Simulation summary

We ran r2SCAN molecular dynamics on one impact of a neutral 25 eV Ar atom on rearranged form of bare monoclinic HfO2(001) (incident along the normal, aimed at a point 0.1 Å from the highest Hf atom, on a line that passes 1.72 Å from O at the top and 0.10 Å from Hf 0.9 Å below the top, slab at 0 K, depths below the host's highest atom, negative above it) (remark: one trajectory, not a mean) and found that its projectile dNN (t = 1.2 fs) is 3.87 Å, its projectile dNN (t = 7.1 fs) is 3.30 Å, its projectile dNN (t = 13 fs) is 2.77 Å, its projectile dNN (t = 18.9 fs) is 2.32 Å, its projectile dNN (t = 26.2 fs) is 1.74 Å and its projectile dNN (t = 30.2 fs) is 1.57 Å.

When the elementary step CH3OH* + F* ⟶ CH3O* + HF* on F-precovered Rh(111) at 9.9 F per nm² (slab area 1.01 × 10⁻¹⁴ cm² per cell) is calculated with rev-vdW-DF2 (remark: this method missed its lab check on clean surfaces' barriers; it binds differently on the clean surface), the TS energy shift, covered minus clean surface, gas-referenced is 0.44 eV.

We ran PBEsol on r2SCAN+rVV10 geometries on a free-standing (011) slab of polar orthorhombic (Pca21) ZrO2 with 8 cation layers (polar axis along c, 1 HF adsorbed on each surface per 38 Å² cell) (remark: not checked against measurements; includes the effect of the field from its faces' net charge; the bare film is only metastable; it may have no barrier to the lower form; only metastable) and found that its binding energy per adsorbed HF relative to the pristine film (negative for favorable binding) is -2.310 eV.

When a Ti dopant on a Ga site in zinc blende gallium(III) arsenide (charge -1, spin 1, about Td symmetry, nucleus: Ga with 4 As at 2.42 to 2.47 Å, 4.03 Å from the atom with the most spin, mean of 12 alike) is calculated with DD-PBE0 on HSE06 geometries (remark: the isotropic part lacks core polarization), the gallium-69 contact hyperfine constant is 68.1 MHz and the Ga-69 dipolar hyperfine constant A_dip (A∥ = A_iso + 2A_dip) is 1.04 MHz.

When Ca on Ga's site next to Sn on Ga's site in wurtzite GaN in P63mc (charge +1, spin 1/2, about C1 symmetry, nucleus: Ga with 4 N at 1.92 to 1.95 Å, 1.95 Å from the atom with the most spin) is calculated with PBEsol on HSE06 geometries, the CQ(⁶⁹Ga) is 12.9 MHz and the integrated spin magnetization in the atom's Voronoi volume is -0.002 electrons.

We ran LAK on r2SCAN geometries on an O atom (bonded to 2 In and 2 Ga; 2.52 Å from the defect) at an O vacancy (charge +2; the missing O was bonded to 2 In and 1 Ga; nearest metals Ga at 2.1 Å, In at 2.4 Å, In at 2.4 Å, In at 3.5 Å and Ga at 3.7 Å) in amorphous InGaZnO_x (In/Ga/Zn molar ratio 3/2/1) (remark: such values missed their lab check; a learned potential made the glass; the sign means little, as η is near 1) and found that its ¹⁷O quadrupole coupling C_Q (eQV_zz/h) is 2.17 MHz.

We ran HSE06-D3//r2SCAN+rVV10 on MoCl5 adsorbed on Si(100)-(2×1), with one F on each dimer atom (coverage 0.85 per nm², intact) (remark: not checked against measurements; at best metastable, as a reacted form is lower in r2SCAN+rVV10) and found that its ΔE_ads (negative means binding) is -0.75 eV.

We ran r2SCAN+rVV10 on the reaction Zn-O + NH3 → Zn-NH2 + H-O of one molecule with one Zn-O bond in amorphous-phase ZnSnO3 (at one 1.96 Å bond picked for a low product, with the attacked Zn bonded to 4 O, and the leaving O to 3 Zn and 1 Sn at angles of 98°, 109° and 148° to the bond) (remark: barely checked against measurements; a learned potential made the glass; other bonds change too; probably about 0.2 eV too low, to judge by coupled cluster on molecules; the search is unsure in glasses with a metal; the attacked bond doesn't fully break; includes a lasting rearrangement of the glass) and found that its transition-state energy relative to the gas-phase molecule and pristine glass is 1.63 eV.